When Pb4Hf2Ti2SeO11 (P1) (widely separated impurity pair) is calculated with r2SCAN, the calculated largest eigenvalue gap in the neighborhood of the Fermi level is 2.906 eV and the calculated energy gap between occupied and unoccupied states is 2.906 eV.
We ran PET-OMat-S (machine-learned potential) on the (11-20) face of lanthanum gold silicide (LaAuSi) (P-6m2) (6.5 Å thin film) and found that its surface energy is 1.1 J/m2.
When a neutral tantalum vacancy defect (Va_Ta) in C14 TaV2 (Ta-rich limit, 36-atom supercell) is calculated with PBEsol, the ΔEf is 6.2 eV.
When Cr3Pd7 (C2/m) is calculated with PBEsol (remark: not the ground state), the calculated bandgap energy is 0.0 eV.
We ran HSEsol on the (100) surface of Pd3Ag4 (Immm) (4.2 Å film) (remark: doubtful) and found that its near-Fermi-level density of states (DOS, window half-width ≈ 0.2 eV) is 0.310 states/eV per atom.
When the (100) face of beryllium cadmium telluride (BeCd3Te4) (I-42m) (6.3 Å thin film) is calculated with WC (remark: doubtful: it includes the strain energy of another functional's geometry), the surface energy is 0.8 J/m2.
We ran HSE06 on the (11-20) face of Zr4InGeN2 (P-6m2) (6.5 Å thin film) and found that its E_vac − EF is 3.3 eV.
We ran r2SCAN on NbMoW4CN5 (Pm) and found that its calculated bandgap energy is 0.0 eV.
We ran rev-vdW-DF2 on substitutional aluminum on the scandium site (Al_Sc) (site 1 of 2) in yttrium scandium nitride (YSc2N3) (Pmmn) (1 out of 8) and found that its calculated energy gap between occupied and unoccupied states is 0.099 eV.
When substitutional antimony on the hafnium site (Sb_Hf) in hafnium nickel silicide (HfNi2Si2) (I4/mmm) (1 out of 5) is calculated with r2SCAN, the energy of substitution is 4.8 eV.
When neutral molybdenum on the aluminum site (Mo_Al) (next to 8 Al, 2 Nb and 2 Ti) in intermetallic TiNbMo2Al12 (I4/mmm) (32-site supercell) is calculated with r2SCAN, the near-Fermi-level density of states (DOS, window half-width ≈ 0.4 eV) is 0.346 states/eV per atom.
When Hf2AsP (R3m) is calculated with PBEsol, the near-Fermi-level density of states (DOS, window half-width ≈ 0.4 eV) is 0.191 states/eV per atom.
We ran HSE06 on substitutional indium on the lead site (In_Pb) (9-fold site) in strontium lead fluoride (Sr5Pb3F) (Fmmm) (1 out of 12) and found that its near-Fermi-level density of states (DOS, window half-width ≈ 0.4 eV) is 0.469 states/eV per atom.
We ran rev-vdW-DF2 on a 2D form of VPt2S3Se3 (Cm) (1 ML) (remark: doubtful) and found that its electron affinity (EA) is 4.9 eV.
We ran LDA on intermetallic Au2CuSn3 (Cmcm) (remark: doubtful: it includes the strain energy of another functional's geometry) and found that its formation enthalpy is 0.0 eV/atom.
When substitutional gold on the titanium site (Au_Ti) in A15 Ti3Pt (1 out of 24) is calculated with SOGGA (remark: doubtful: it includes the strain energy of another functional's geometry), the energy of substitution is -0.2 eV.
When the (001) face of chromium silver sulfide (Cr2AgS4) (C2/m) (15.8 Å thin film) is calculated with LDA, the magnetization M is 0.7 Bohr magnetons per atom.
When substitutional copper on the sulfur site (Cu_S) (site 1 of 3) in zirconium sulfide (ZrS3) (P2_1/m) (1 out of 24) is calculated with HSE06+D3(BJ) (remark: doubtful), the calculated largest eigenvalue gap in the neighborhood of the Fermi level is 1.175 eV and the total spin magnetic moment of the cell is 1 Bohr magnetons. As measured, undoped ZrS3 (ZrSe3 type, P21/m) has an optical gap of 2.08 eV (single crystal, indirect exciton gap, E perpendicular to b, optical absorption).
When francium copper fluoride (FrCuF3) (I4/mcm) is calculated with r2SCAN, the length of lattice vector a is 6.630 Å and the unit cell dimension c is 7.883 Å.
When Li2ZnSiS2Te2 (C2) is calculated with PBEsol, the hole effective mass (harmonic mean over directions) is 1.125 m₀, the modulus of rigidity (Hill average) is 16.66 GPa, the E_Hill is 43.84 GPa, the max. Γ phonon freq. (computed cell) is 503.3 cm^-1, the Poisson's ratio (Hill) is 0.316 and the vL (polycrystal) is 3.994 km s⁻¹.
When nickel rhenium oxide (NiRe2O8) (P-3m1) is calculated with vdW-DF2, the calculated bandgap energy is 1.8 eV.
When Nb substituting for Pd in Pd2In3 (P-3m1) (16.7% Nb) is calculated with LDA, the near-Fermi-level density of states (DOS, window half-width ≈ 0.4 eV) is 0.468 states/eV per atom.
We ran r2SCAN on neutral nickel on the gallium site (Ni_Ga) in intermetallic MnRuNiGa (F-43m) (32-site supercell) (remark: doubtful: the average over energy may be far from the value at the Fermi level itself, and can even change the other way) and found that its near-Fermi-level density of states (DOS, window half-width ≈ 0.4 eV) is 0.594 states/eV per atom and its spin polarization around the Fermi energy is 49.19 %.
When substitutional silver on the rhodium site (Ag_Rh) in intermetallic V3RhAu (I4mm) (1 out of 5) is calculated with optB86b-vdW, the near-Fermi-level density of states (DOS, window half-width ≈ 0.4 eV) is 0.905 states/eV per atom.
We ran r2SCAN on intermetallic Zr5Fe4Co (P4/mmm) and found that its formation enthalpy is -0.1 eV/atom.
When substitutional gold on the platinum site (Au_Pt) in intermetallic MnPt2Ag (P2/m) (1 out of 16) is calculated with r2SCAN, the near-Fermi-level density of states (DOS, window half-width ≈ 0.4 eV) is 0.456 states/eV per atom, the total spin magnetic moment of the cell is 0.000 Bohr magnetons and the maximum spin magnetic moment on a single atom is 4.109 Bohr magnetons.
We ran r2SCAN on the (0001) face of magnesium manganese fluoride (MgMn2F6) (R-3) (20.3 Å thin film) (remark: doubtful: the cell's symmetry or starting geometry may have kept it from a lower structure) and found that its surface energy is 0.4 J/m2.
We ran PBEsol on neutral arsenic on the tellurium site (As_Te) in YAsTe (P4/nmm) (48-site supercell) (remark: doubtful: the cells may differ in a second way, such as a distortion that only some of them made, so their differences needn't come from the stated change) and found that its near-Fermi-level density of states (DOS, window half-width ≈ 0.4 eV) is 0.325 states/eV per atom.
We ran HSE06 on substitutional germanium on the oxygen site (Ge_O) (site 1 of 2) in trirutile ZnTa2O6 (1 out of 24) and found that its length of lattice vector a is 4.775 Å, its unit cell dimension c is 9.429 Å, its average distance from the dopant site to its 3 nearest neighbors is 2.541 Å and its change in average atomic volume is 3.924 %.
When a neutral Au-on-K antisite in Cs3KAu2P2 (Pm) (32-atom cell, from the pure elements) is calculated with PBEsol, the ΔEf is 1.2 eV.
We ran HSE06 on AgHgSBr (Pmma) and found that its calculated largest eigenvalue gap in the neighborhood of the Fermi level is 2.474 eV and its calculated energy gap between occupied and unoccupied states is 2.474 eV.
We ran vdW-DF2 on ZnAlGaSeTe3 (P1) and found that its average electron effective mass is 0.12 m₀.